We ran DFT-PBEsol on BaIrNiAg (space group R3m, No. 160) and found that its electronic density of states near the Fermi level (within about 0.2 eV) is 0.757 states/eV per atom, its average band velocity magnitude at EF is 2.191 10⁵ m/s, its VRH shear modulus G is 26.27 GPa, its modulus of elasticity (Hill average) is 70.16 GPa, its elastic constant C11 is 149.0 GPa and its elastic constant C12 is 54.79 GPa.
We ran r²SCAN+SOC on SrAuSb (space group P-6m2, No. 187) (-1.6% strain applied along the [11-20] axis) and found that its electronic density of states near the Fermi level (within about 0.2 eV) is 0.148 states/eV per atom.
When ScTi5 (space group P-62m) is calculated with M06-SX, the electronic density of states near the Fermi level (within about 0.2 eV) is 0.375 states/eV per atom.
We ran DFT-r2SCAN on Y3GaSe2 (space group Immm, No. 71) ((001) plane strained biaxially by +2%, remaining dimensions unchanged) and found that its electronic density of states near the Fermi level (within about 0.2 eV) is 0.222 states/eV per atom, its E(ε) − E(0) is 10.00 meV atom⁻¹ and its half-trace of the in-plane stress tensor (compression negative) is 3.080 GPa.
We ran r²SCAN+D3(BJ)-ATM on La2Pd2PBiO2 (space group P4mm, No. 99) (P = 5 GPa) and found that its electronic density of states near the Fermi level (within about 0.2 eV) is 0.417 states/eV per atom.
We ran DFT-r2SCAN on Ga3Al2N4P (space group R3m, No. 160) ((10-10) plane strained biaxially by +1%, remaining dimensions unchanged) and found that its electronic density of states near the Fermi level (within about 0.2 eV) is 0.061 states/eV per atom, its E(ε) − E(0) is 2.979 meV atom⁻¹ and its half-trace of the in-plane stress tensor (compression negative) is 3.825 GPa.
We ran DFT-r2SCAN on MgSc2Pd3 (space group P4/mmm, No. 123) (+3.6% strain applied along the [110] axis) (remark: doubtful) and found that its electronic density of states near the Fermi level (within about 0.2 eV) is 0.470 states/eV per atom.
We ran DFT-HSE06 on TiPtAg (space group P4/nmm, No. 129) and found that its electronic density of states near the Fermi level (within about 0.2 eV) is 0.306 states/eV per atom.
When TiCoAl (space group I4mm, No. 107) (-1.5% strain applied along the [001] axis) is calculated with DFT (LDA), the electronic density of states near the Fermi level (within about 0.2 eV) is 0.905 states/eV per atom, the average band velocity magnitude at EF is 2.339 10⁵ m/s, the E(ε) − E(0) is 1.170 meV atom⁻¹ and the uniaxial stress (+ tensile, − compressive) is -1.606 GPa.
We ran DFT-PBEsol on MgZnY (space group P-62m, No. 189) and found that its electronic density of states near the Fermi level (within about 0.2 eV) is 1.006 states/eV per atom.
When Pd5Cd (space group P4/mmm, No. 123) is calculated with DFT-HSE06, the electronic density of states near the Fermi level (within about 0.2 eV) is 0.811 states/eV per atom, the elastic constant C11 is 166.1 GPa, the elastic constant C12 is 122.5 GPa, the elastic constant C13 is 155.6 GPa, the elastic constant C33 is 160.1 GPa and the elastic constant C44 is 55.92 GPa.
We ran HISS+SOC on ScZr3 (space group P-6m2, No. 187) (with the lattice vectors of YZr3) and found that its electronic density of states near the Fermi level (within about 0.2 eV) is 0.684 states/eV per atom and its average band velocity magnitude at EF is 3.509 10⁵ m/s.
We ran DFT (LDA) on Nb2Se3 (space group P21/m) and found that its electronic density of states near the Fermi level (within about 0.2 eV) is 0.417 states/eV per atom.
We ran mTASK on WFe3Si2 (space group P4/mmm, No. 123) and found that its electronic density of states near the Fermi level (within about 0.2 eV) is 0.366 states/eV per atom.
When CoCu2 (space group P-62m, No. 189) (with the lattice vectors of CoAl2) is calculated with r²SCAN+rVV10, the electronic density of states near the Fermi level (within about 0.2 eV) is 1.022 states/eV per atom, the near-EF spin polarization is -71.58 % and the maximum local spin moment is 1.975 Bohr magnetons.
When Ti3Mn (space group Immm, No. 71) (P = 4.5 GPa) is calculated with DFT-HSE06, the electronic density of states near the Fermi level (within about 0.2 eV) is 0.441 states/eV per atom and the average band velocity magnitude at EF is 4.362 10⁵ m/s.
When NbPdAl (space group I4mm) is calculated with rMGGAC, the electronic density of states near the Fermi level (within about 0.2 eV) is 0.336 states/eV per atom and the average band velocity magnitude at EF is 5.160 10⁵ m/s.
When TaWNb2C4 (space group Pmm2) (on the lattice of TaWMo2C4) is calculated with DFT-r2SCAN, the electronic density of states near the Fermi level (within about 0.2 eV) is 0.562 states/eV per atom.
When CoNiAl2 (space group P4/mmm, No. 123) is calculated with DFT (LDA), the electronic density of states near the Fermi level (within about 0.2 eV) is 0.731 states/eV per atom, the average band velocity magnitude at EF is 3.499 10⁵ m/s, the near-EF spin polarization is -1.93 % and the maximum local spin moment is 0.099 Bohr magnetons.
We ran DFT-PBEsol on AgCu5 (space group P4/mmm, No. 123) (P = 20 GPa) and found that its electronic density of states near the Fermi level (within about 0.2 eV) is 0.279 states/eV per atom.
When W3V (space group Cmcm, No. 63) (with the lattice vectors of Nb3V) is calculated with vdW-DF-C09, the electronic density of states near the Fermi level (within about 0.2 eV) is 0.430 states/eV per atom.
We ran DFT-HSE06 on WTa2VC3 (space group R3m, No. 160) and found that its electronic density of states near the Fermi level (within about 0.2 eV) is 0.311 states/eV per atom.
We ran LDA (VWN) on ZrRhPdAu (space group Pmmm) and found that its electronic density of states near the Fermi level (within about 0.2 eV) is 0.202 states/eV per atom and its average band velocity magnitude at EF is 3.527 10⁵ m/s.
When MgCaAuAg (space group F-43m, No. 216) is calculated with r²SCAN+SOC, the electronic density of states near the Fermi level (within about 0.2 eV) is 0.426 states/eV per atom and the average band velocity magnitude at EF is 8.230 10⁵ m/s.